DFT results

Task: estimate the r2SCAN meta-GGA result for Cd3SSe2 in P3m1, trigonal.
Answer: electron band mass 0.11 m₀

Task: estimate the HSE06 hybrid DFT result for F6FePt in P-31c, trigonal (spins ferromagnetic).
Answer: magnetic moment 0.50 μ_B/atom

Q: What does optB88-vdW give for AuGeSb in F-43m?
A: The DOS within ~0.2 eV of EF is 0.302 states/eV per atom, the avg. Fermi velocity vF is 7.476 10⁵ m/s, the G_VRH is 11.02 GPa, the isotropic Young's modulus in the Voigt–Reuss–Hill (VRH) scheme is 31.37 GPa, the C11 is 94.43 GPa and the C12 is 55.83 GPa.

Q: What does r2SCAN meta-GGA give for orthorhombic BCr (+3% shear strain between [001] and [100])?
A: The avg. NN distance rNN is 1.943 Å, the shortest B–neighbor distance in the first coordination shell is 1.769 Å and the d_max from B to its first coordination shell is 1.769 Å.

Q: What does HSE06 hybrid DFT give for IrB2 in Pmmn?
A: The DOS within ~0.2 eV of EF is 0.216 states/eV per atom.

Task: estimate the DFT (PBEsol) result for La2Pd4Pt2Si in C2/m, monoclinic.
Answer: E_f -0.90 eV/atom

Q: What does DFT (PBEsol) give for LaN2Zr in R-3m, rhombohedral (+2.25% biaxial strain in the (0001) plane, other dimensions held)?
A: The calculated band-gap energy is 0.00 eV.

Task: estimate the DFT (PBEsol) result for Fe7O12Si2 in C2/c, monoclinic (remark: without LO-TO splitting).
Answer: highest Γ-point phonon frequency 815 cm-1

Task: estimate the DFT (PBEsol) result for C2Hf3In2Zr in P-3m1, trigonal (P-3m1 order with 0% unlike pairs).
Answer: DOS within ~0.4 eV of EF 0.302 states/eV per atom and energy per atom referenced to the P3m1 atomic arrangement 0.830 meV per atom

Task: estimate the SG4 result for Cs2F6LiRh in Fm-3m, cubic.
Answer: E_f -2.29 eV/atom

Task: estimate the DFT (PBEsol) result for Sc4Co3 in R-3m.
Answer: bulk modulus B0 103 GPa

Q: What does DFT (PBEsol) give for HfNb4Ta3 in Cmmm, orthorhombic?
A: The V/N is 18.0 A^3/atom.